rhombohedral ordered PbSnS1.5Se0.5 (R3m, rhombohedral), substitutional arsenic impurity at the sulfur site (next to 6 Sn), substitution level 1/12 | r²SCAN | substitution energy 1.06 eV
ScAl5N6 (C2/m), P substituting for N (site 2 of 2), 1 in 18 | PET-OMat-S (machine-learned potential) | substitution energy 4.96 eV
monoclinic ordered In0.5Ga0.5As0.75Sb0.25 (Pm, monoclinic), substitutional zinc impurity at the indium site (next to 3 As and 1 Sb), substitution level 1/8 | GGA-PBE (remark: doubtful) | substitution energy 0.20 eV
rhombohedral ordered MgSn0.5Si0.5O3 (R3, rhombohedral), substitutional antimony impurity at the silicon site, substitution level 1/4 | r2SCAN+D3(BJ) (remark: doubtful: it includes the strain energy of another functional's geometry) | substitution energy 6.02 eV
trigonal VMoSTe3 (P3m1, trigonal), substitutional iodine impurity at the tellurium site (site 2 of 3), substitution level 1/12 | DFT-LDA (remark: doubtful: it includes the strain energy of another functional's geometry) | substitution energy -0.68 eV
trigonal germanium diselenide (P-3m1, trigonal), substitutional chromium impurity at the germanium site, substitution level 1/9 | r2SCAN+rVV10 (remark: doubtful: it includes the strain energy of another functional's geometry) | substitution energy -1.22 eV
rhombohedral TiNbCN (R3m, rhombohedral), substitutional molybdenum impurity at the titanium site, substitution level 1/7 | GGA-PBE | substitution energy 2.37 eV
trigonal K2As2SnS6 (P-3, trigonal), substitutional silicon impurity at the arsenic site, substitution level 1/6 | r2SCAN+rVV10 (remark: doubtful: it includes the strain energy of another functional's geometry) | substitution energy 0.40 eV
Au2PbP2 (Cmcm), Mg substituting for Au (2-fold site), 1 in 12 | r²SCAN | substitution energy -0.09 eV
rhombohedral cobalt disilicide (R-3m, rhombohedral), substitutional platinum impurity at the cobalt site, doped at 1 in 8, biaxially strained by -1% in the (111) plane | PET-OMat-S (machine-learned potential) | substitution energy 0.09 eV
trigonal Ga6N5P (P3m1, trigonal), substitutional carbon impurity at the nitrogen site (site 2 of 5), substitution level 1/15 | vdW-DF-C09 (remark: doubtful: it includes the strain energy of another functional's geometry) | substitution energy 2.15 eV
In2GaAl3N6 (P31m), Zn substituting for In, 1 in 6 | PBE+D3 (remark: doubtful: it includes the strain energy of another functional's geometry) | substitution energy 0.70 eV